First-principles data

KCdCO₃F (P-6c2, hexagonal) by r²SCAN+rVV10 => bulk modulus 55 GPa
BaLiGe₂ (Pnma, orthorhombic) by r²SCAN+rVV10 => bulk modulus 41 GPa
Ga16RhSn7O32 (Cm) by DFT-r2SCAN => bulk modulus 68 GPa
Be₁₇Ta₂ (R-3m, rhombohedral) by DFT-r2SCAN => bulk modulus 148 GPa
GeI₄ (P2₁/c, monoclinic) by r²SCAN+rVV10 => bulk modulus 8 GPa
Fe₂Lu (P6₃/mmc, hexagonal) by DFT-r2SCAN => bulk modulus 97 GPa
Al₂AgY (Cmcm, orthorhombic) by DFT-r2SCAN => bulk modulus 88 GPa
Hg2Cd3SeS4 (I-4m2) by r²SCAN+rVV10 => bulk modulus 59 GPa
RuMnSb₆ (C2/m, monoclinic) by DFT-r2SCAN => bulk modulus 74 GPa
double perovskite MnSr₂TeO₆ (P2₁/c, monoclinic) by DFT-r2SCAN => bulk modulus 136 GPa
Ca2MnF6 (I4/mmm) by r²SCAN+U => bulk modulus 97 GPa
InSrGeH (P3m1, trigonal) by r²SCAN+rVV10 => bulk modulus 47 GPa
Pt₄Tb₃Si₄ (Immm, orthorhombic) by DFT-r2SCAN => bulk modulus 136 GPa
W₁₅HfB₁₆ (C2, monoclinic) by DFT-r2SCAN => bulk modulus 348 GPa
Zr₂ScSb (P4₂/mmc, tetragonal) by DFT-PBEsol => bulk modulus 100 GPa
Hg5Se (C2/m) by r²SCAN+rVV10 => bulk modulus 46 GPa